{"formula": "Ca2Rh5AgSi2", "sg": "P4/mbm", "xc": "DFT (r2SCAN)", "absorptive part of the interband relative permittivity at 3 eV": 9.3, "absorptive part of the interband relative permittivity at 5 eV": 6.8}
{"formula": "ordered Sr₀.₅Ca₁.₅UN₃", "sg": "#12", "xc": "DFT (r2SCAN)", "electron effective mass along the c axis [m_0]": 0.62, "effective mass of electrons along the crystallographic b axis [m_0]": 1.2, "electron effective mass perpendicular to the bc plane [m_0]": 1.6}
{"formula": "Ge1 Na2 Se4 U1", "sg": "#10", "xc": "r2SCAN+rVV10", "electron band mass [m_0]": 5.70}
{"formula": "Ca1 Sn4 Sr2 Zn3", "sg": "#115", "xc": "DFT (r2SCAN)", "plasma frequency [eV]": 3.59, "Fermi-surface rms average of vF [×10⁵ m/s]": 8.20, "ρ0 × λ [×10⁻¹⁶ Ω m²]": 35.9, "min. plasma freq. [eV]": 0.79, "maximum Drude plasma frequency [eV]": 4.36, "ρλ product along the best axis [×10⁻¹⁶ Ω m²]": 24.6}
{"formula": "MgAg6Ga", "sg": "P-1", "xc": "DFT (r2SCAN)", "mean Bader charge on magnesium atoms [e]": 1.56, "mean Bader charge on silver atoms [e]": -0.31, "mean Bader charge on gallium atoms [e]": 0.29}
{"formula": "Ca3PdPt", "sg": "P21/c", "xc": "DFT (r2SCAN)", "Ca 3d PDOS at EF (states/eV/Ca atom)": 0.27, "Pd 4d PDOS at EF (states/eV/Pd atom)": 0.075, "Pt 5d PDOS at EF (states/eV/Pt atom)": 0.090}
{"formula": "LaScPt", "sg": "P4/nmm", "xc": "DFT (r2SCAN)", "N(EF) [per eV per atom]": 1.07}
{"formula": "Ag4 Ca1 La1", "sg": "#216", "xc": "DFT (r2SCAN)", "plasma frequency [eV]": 3.87, "Fermi-surface rms average of vF [×10⁵ m/s]": 4.67, "ρ0 × λ [×10⁻¹⁶ Ω m²]": 15.8}
{"formula": "ZrSiTe", "sg": "P4/nmm", "xc": "r2SCAN+rVV10", "mean Bader charge on zirconium atoms [e]": 1.59, "mean Bader charge on silicon atoms [e]": -0.66, "mean Bader charge on tellurium atoms [e]": -0.93}
{"formula": "C1 Fe2 La2 Sn2", "sg": "#12", "xc": "DFT (r2SCAN)", "maximum integrated spin magnetization within an atomic sphere [μ_B]": 2.20}
{"formula": "Be2 Cl6 In1 Rb1", "sg": "#15", "xc": "r2SCAN+rVV10", "cell volume per atom [Å^3/atom]": 28}
{"formula": "ScMg3Zn8", "sg": "P3m1", "xc": "DFT (r2SCAN)", "mean Bader charge on scandium atoms [e]": 1.44, "mean Bader charge on magnesium atoms [e]": 1.55, "mean Bader charge on zinc atoms [e]": -0.76}
{"formula": "O31 Sr16 V8", "sg": "#1", "xc": "r2SCAN+U", "opposite-spin valence band edge below the VBM [eV]": 0.49, "absolute difference between majority- and minority-spin CBM energies [eV]": 0.13}
{"formula": "Ge1 Se5 Sn1 Sr2", "sg": "#36", "xc": "r2SCAN+rVV10", "incompressibility [GPa]": 40}
{"formula": "B6 Cr2 V3", "sg": "#65", "xc": "DFT (r2SCAN)", "magnetic moment per atom [Bohr magnetons per atom]": 0.0}
{"formula": "Co2RhIr2", "sg": "P-3m1", "xc": "DFT (r2SCAN)", "mean Co Bader volume [Å³]": 10.8, "mean Rh Bader volume [Å³]": 13.1, "mean Ir Bader volume [Å³]": 15.0}
{"formula": "Ga2 Hf1 Rh3", "sg": "#164", "xc": "DFT (r2SCAN)", "density of states at the Fermi level with spin-orbit coupling [per eV per atom]": 0.69}
{"formula": "Cu1 La2 Si1", "sg": "#38", "xc": "DFT (r2SCAN)", "unscreened Drude plasma energy [eV]": 2.35, "lowest unscreened intraband plasma energy over electric-field directions [eV]": 2.17, "lowest bulk plasmon energy [eV]": 12.49, "solar absorptance of an opaque sample [%]": 46, "daylight transmittance of a 10 nm film [%]": 25, "width of the energy range where the principal components of Re ε differ in sign [eV]": 0.00}
{"formula": "Cs1 Li1 Np1 Se3", "sg": "#63", "xc": "r2SCAN+rVV10", "cell volume per atom [Å^3/atom]": 30}
{"formula": "La2 Nb3 O8 S2", "sg": "#58", "xc": "DFT (r2SCAN)", "number of electrons in occupied 2p states per O atom": 4.8, "VBM-referenced center of mass of the occupied O 2p partial DOS [eV]": -4.94, "number of electrons in occupied 3p states per S atom": 4.6, "VBM-referenced center of mass of the occupied S 3p partial DOS [eV]": -2.70}
{"formula": "F8 Na3 U1", "sg": "#139", "xc": "r2SCAN+U", "mean Bader charge on sodium atoms [e]": 0.92, "mean Bader charge on uranium atoms [e]": 3.20, "mean Bader charge on fluorine atoms [e]": -0.74}
{"formula": "Al1 Cr4 Mn1", "sg": "#123", "xc": "DFT (r2SCAN)", "principal EFG component Vzz at the Mn site [×10²¹ V/m²]": -0.76, "η of the EFG at Mn": 0.00, "magnitude of CQ(Mn) [MHz]": 6.04, "highest-frequency Mn NQR line [MHz]": 1.81, "principal EFG component Vzz at the Al site [×10²¹ V/m²]": -0.32, "η of the EFG at Al": 0.00}
{"formula": "C10H20N4O6", "sg": "P21/c", "xc": "r2SCAN+rVV10", "mean C Bader volume [Å³]": 7.5, "mean H Bader volume [Å³]": 4.9, "mean O Bader volume [Å³]": 16.5, "mean N Bader volume [Å³]": 13.2}
{"formula": "clinopyroxene ZnSiO₃", "sg": "#15", "xc": "DFT (r2SCAN)", "electron density-of-states effective mass [m_0]": 0.43, "effective density of states in the conduction band at 300 K [cm⁻³]": 7e+18, "energy of the next conduction band above the lowest one [eV]": 2.71, "mh* [m_0]": 4.2, "mdh* [m_0]": 4.5, "Nv at 300 K [cm⁻³]": 2.4e+20}
{"formula": "KNa2FeH6", "sg": "P-1", "xc": "DFT (r2SCAN)", "effective hole mass along a direction 2 degrees from the crystallographic b axis [m_0]": 20}
{"formula": "Ca1 Na2 O9 P2 V1", "sg": "#62", "xc": "r2SCAN+U", "site-projected magnetic moment of V [μ_B]": 0.73}
{"formula": "Ca2 Ga1 Zn7", "sg": "#115", "xc": "DFT (r2SCAN)", "mean Bader charge on calcium atoms [e]": 1.40, "mean Bader charge on zinc atoms [e]": -0.36, "mean Bader charge on gallium atoms [e]": -0.30}
{"formula": "Al2 Mg3 O12 Si3", "sg": "#230", "experimental value": "band gap = 8.7 eV (pyrope, 300 K, normal-incidence specular reflectance)", "xc": "hybrid DFT (HSE06)", "calculated E_gap [eV]": 7.1}
{"formula": "Cu5 Ge1 Pt6", "sg": "#65", "xc": "DFT (r2SCAN)", "number of electrons in occupied 5d states per Pt atom": 9.1, "centroid of the occupied Pt 5d PDOS (EF = 0) [eV]": -3.27, "number of electrons in occupied 3d states per Cu atom": 9.7, "centroid of the occupied Cu 3d PDOS (EF = 0) [eV]": -2.38, "number of electrons in occupied 4s states per Ge atom": 1.4, "centroid of the occupied Ge 4s PDOS (EF = 0) [eV]": -9.81}
{"formula": "Al1 As1 Sr1", "sg": "#62", "xc": "r2SCAN+rVV10", "Re(ε) at 633 nm": 16, "imaginary permittivity ε″ at 633 nm": 9.6}
{"formula": "Sr3Ni7B2", "sg": "R-3m", "xc": "DFT (r2SCAN)", "N(EF) [per eV per atom]": 0.22}
{"formula": "B1 Pt2 Rh4 Y2", "sg": "#139", "xc": "DFT (r2SCAN)", "absorptive part of the interband relative permittivity at 3 eV": 16, "absorptive part of the interband relative permittivity at 5 eV": 10}